{"compound": "C6H2CdN2O4", "space_group": "P2_1/c, no. 14", "method": "r2SCAN+rVV10", "theoretical least direct gap [eV]": 2.57}
{"compound": "Be2PN3", "space_group": "Cmc2_1, no. 36", "method": "GW (G0W0@r2SCAN)", "theoretical least direct gap [eV]": 7.33, "quasiparticle weight at valence top": 0.81, "quasiparticle weight at conduction bottom": 0.85}
{"compound": "Rb2AgF6", "space_group": "C2/m, no. 12", "method": "r2SCAN", "theoretical least direct gap [eV]": 0.70}
{"compound": "K2SnF6", "space_group": "P4_2/mnm, no. 136", "method": "HSE06", "theoretical least direct gap [eV]": 7.85, "theoretical band gap with spin-orbit coupling [eV]": 7.85, "theoretical least direct gap with spin-orbit coupling [eV]": 7.85}
{"compound": "Na3Ca2TaS6", "space_group": "C2/m, no. 12", "method": "HSE06", "theoretical least direct gap [eV]": 2.63, "theoretical band gap with spin-orbit coupling [eV]": 2.32, "theoretical least direct gap with spin-orbit coupling [eV]": 2.52}
{"compound": "OsOF3", "space_group": "P2_12_12_1, no. 19", "method": "HSE06", "theoretical least direct gap [eV]": 2.15}
{"compound": "Cs3KTe2O8", "space_group": "P-3m1", "method": "HSE06", "theoretical least direct gap [eV]": 4.94, "theoretical band gap with spin-orbit coupling [eV]": 4.91, "theoretical least direct gap with spin-orbit coupling [eV]": 4.93}
{"compound": "Ca6Te5Se", "space_group": "C2/m, no. 12", "method": "r2SCAN+rVV10", "theoretical least direct gap [eV]": 2.59, "theoretical band gap with spin-orbit coupling [eV]": 1.66}
{"compound": "Sr3OS2", "space_group": "P-3m1", "method": "HSE06", "theoretical least direct gap [eV]": 3.95, "theoretical band gap with spin-orbit coupling [eV]": 3.44}
{"compound": "Bi4ZnO9", "space_group": "P2/c", "method": "r2SCAN", "theoretical least direct gap [eV]": 1.65, "theoretical band gap with spin-orbit coupling [eV]": 1.64}
{"compound": "Li4Lu2O5", "space_group": "Cmmm", "method": "r2SCAN", "theoretical least direct gap [eV]": 3.07}
{"compound": "K3CeBi2Te6", "space_group": "C2/m, no. 12", "method": "r2SCAN+rVV10", "theoretical least direct gap [eV]": 1.05, "theoretical band gap with spin-orbit coupling [eV]": 0.54}
{"compound": "HoSeF", "space_group": "Pnma, no. 62", "method": "HSE06", "remark": "4f levels left out", "theoretical least direct gap [eV]": 4.19}
{"compound": "Co2(TeO3)F2", "space_group": "Pnma, no. 62", "method": "HSE06", "theoretical least direct gap [eV]": 4.45, "theoretical band gap with spin-orbit coupling [eV]": 4.35}
{"compound": "CsNa2GdBr6", "space_group": "R3", "method": "HSE06", "theoretical least direct gap [eV]": 5.39}
{"compound": "PaNbVO6", "space_group": "P-31c", "method": "HSE06", "theoretical least direct gap [eV]": 2.11, "theoretical band gap with spin-orbit coupling [eV]": 2.04}